Task: estimate the DFT (r2SCAN) result for Ra₂EuWO₆ (#225).
Answer: absorption of a small sphere in water (400 to 700 nm) 0.04 μm²/μm³ and absorption of a small sphere in water (700 to 1350 nm) 9.1 μm²/μm³

Q: What does DFT (r2SCAN) give for La₂CoZnN (#123)?
A: The absorption of a small sphere in water (400 to 700 nm) is 22 μm²/μm³ and the absorption of a small sphere in water (700 to 1350 nm) is 6.0 μm²/μm³.